Calculated properties

When Ga1 Ni1 Sr1 Zn2 (#44) is calculated with r2SCAN meta-GGA, the spectral reflectance R(λ) at 450 nm is 52 %, the spectral reflectance R(λ) at 550 nm is 58 %, the spectral reflectance R(λ) at 633 nm is 60 % and the spectral reflectance R(λ) at 650 nm is 60 %. When RbTlUCl6 (P-31c) is calculated with r2SCAN+U, the ΔEf is -1.96 eV per atom. We ran r2SCAN meta-GGA on Nb4CoGa (P4/mcc) and found that its density of states at the Fermi energy is 0.85 per eV per atom. When the 99Ru Mössbauer parameters of Ni1 Rh1 Ru1 Ta1 (#47) is calculated with r2SCAN meta-GGA, the Ru Mössbauer shift δ (w.r.t. Ru metal) is -0.03 mm/s, the nuclear quadrupole coupling constant of ruthenium is -0.37 mm/s, the Vzz at the Ru nucleus is -4.76 ×10²¹ V/m² and the electric field gradient asymmetry η at the ruthenium nucleus is 0.96. When Ir2 Sn1 Y6 (#71) is calculated with r2SCAN meta-GGA, the mean Bader atomic volume of yttrium is 20.8 Å3, the mean Bader atomic volume of iridium is 33.9 Å3 and the mean Bader atomic volume of tin is 45.2 Å3. We ran r2SCAN meta-GGA on NaCeSiS4 (P21/m) and found that its maximum spin moment within an atomic sphere is 0.99 Bohr magnetons. We ran r2SCAN meta-GGA on Al3 Ir2 Mg1 (#65) and found that its Bader partial charge averaged over Mg sites is 1.53 e, its Bader partial charge averaged over Ir sites is -3.69 e and its Bader partial charge averaged over Al sites is 1.95 e. When Eu2H3Br (P-3m1) is calculated with HSE06 hybrid DFT, the theoretical smallest valence-to-conduction band separation at the same k-point is 1.70 eV. We ran r2SCAN meta-GGA on the 121Sb Mössbauer parameters of Ca2 Pd5 Sb1 Zn2 (#127) and found that its Sb isomer shift relative to InSb is 0.62 mm/s, its nuclear quadrupole coupling constant of antimony is -4.05 mm/s, its Vzz at the Sb nucleus is 9.25 ×10²¹ V/m² and its electric field gradient asymmetry η at the antimony nucleus is 0.00. When Ba4 Mg5 Sr1 (#123) is calculated with r2SCAN meta-GGA, the plasma frequency ωp is 3.50 eV, the vF,rms is 4.99 ×10⁵ m/s, the resistivity–mean free path product (ρλ) is 21.6 ×10⁻¹⁶ Ω m², the minimum plasma energy ħω_p is 3.15 eV, the largest intraband plasma frequency is 3.66 eV and the resistivity–mean free path product along the best axis is 18.5 ×10⁻¹⁶ Ω m². We ran r2SCAN meta-GGA on the 121Sb Mössbauer parameters of Ce1 Cr1 O6 Sb1 (#163) and found that its Sb isomer shift relative to InSb is 7.74 mm/s, its nuclear quadrupole coupling constant of antimony is -1.53 mm/s, its Vzz at the Sb nucleus is 3.49 ×10²¹ V/m² and its electric field gradient asymmetry η at the antimony nucleus is 0.01. We ran r2SCAN+U+rVV10 on H2 I7 Mn2 (#1) and found that its net magnetization is 0.82 μ_B/atom.